According to r²SCAN+rVV10, a surface Si atom (bonded to 3 Co, and to O of the adsorbate; 0.1 Å above the adsorbate-free surface's top heavy atom) beside intact adsorbed HCHO on (111)-oriented CoSi2 with a bare surface ending in the atomic planes Si, Co, Si (coverage 0.91 per nm²) has a shortest bond length Si-Co of 2.22 Å, a longest bond length Si-Co of 2.39 Å and a bond length Si-O (to the adsorbate) of 1.74 Å.